DFT results

| formula | symmetry | system | functional | remark | DOS at EF [states/eV per atom] |
|---|---|---|---|---|---|
| (11-20) WC-type molybdenum mononitride surface | - | 7.1 Å film | DFT-PBE | - | 0.678 |
| PtNiSi2 | Pmn21, orthorhombic | - | DFT-PBEsol | doubtful | 0.250 |
| (110) WCu surface | Cmme, orthorhombic | 10.2 Å film | DFT-PBEsol | doubtful | 0.613 |
| WMoTe4 | Pmn21, orthorhombic | two-dimensional structure, 1 layer | DFT-r2SCAN | - | 0.174 |